Simulation summary

1. interstitial H at the (110) twin boundary in monoclinic HfO2, most stable site, charge +1, one solute atom per 1.15 nm²: DFT (r2SCAN) (remark: no finite-size charge correction) shortest H-O distance from the solute 0.97 Å, Bader charge of the H solute 0.57 e, Voronoi volume of the H solute 9.0 Å³